Simulation summary

| compound | symmetry | system | method | remark | result | measured |
|---|---|---|---|---|---|---|
| CsCl-type CsBr | Pm-3m | -1.2% biaxial strain in the (110) plane | GW (G0W0 from PBE) | - | calculated smallest direct gap 6.938 eV | unstrained CsBr (CsCl type, Pm-3m): band gap 7.3 eV (mostly low-temperature values) |
| 1T-tantalum disulfide | - | - | r²SCAN+rVV10 | - | lowest optical phonon at the zone centre (negative if imaginary) 221.0 cm⁻¹ | - |
| Ba2TiSnO6 | P4/mmm | under 10 GPa pressure | AM05 | - | calculated smallest direct gap 2.173 eV | - |
| Mn2AlO4 | Imma | (001) plane strained biaxially by +1.5%, remaining dimensions unchanged | DFT-PBE | - | magnetic moment 0.00 μB per atom | - |
| Mg2Zn3O5 | Cm | +1.5% uniaxial strain along [100], other dimensions held | SevenNet-l3i5 (machine-learned potential) | - | energy relative to the unstrained cell 1.810 meV/atom; uniaxial stress, positive in tension 3.104 GPa | - |
| SiGe | Imm2 | -2.25% biaxial strain in the (100) plane, other dimensions held | GFN1-xTB (tight binding) | - | energy relative to the unstrained cell 14.19 meV/atom; mean in-plane stress, positive in tension -4.598 GPa | - |
| ordered Na0.5Li0.5MnO2 | Pmm2 | - | DFT-PBEsol | - | volume 10.1 Å³ per atom | - |
| ordered Ga0.4Al0.6 | C2/m | (001) plane strained biaxially by -3.6%, remaining dimensions unchanged | DFT-PBE | - | density of states within about 0.2 eV of the Fermi level 0.384 states/eV per atom; mean in-plane stress, positive in tension -6.369 GPa | - |
| Au3Ag3Sn2 | Pm | - | DFT-PBE | - | calculated band gap 0.00 eV | - |
| SrAl2ZrO6 | P4/mmm | - | HSE06@PBE | - | calculated smallest direct gap 4.310 eV | - |
| CdPTe3 | C2/m | biaxially strained by -3% in the (001) plane | PBE+D3(BJ) | doubtful | energy relative to the unstrained cell 13.79 meV/atom | - |
| HgZn7SeTe7 | Pm | +2% uniaxial strain along [001] | DFT (r2SCAN) | - | hole mass (harmonic mean over directions) 0.264 m_e; energy relative to the unstrained cell 3.036 meV/atom; uniaxial stress, positive in tension 1.717 GPa | - |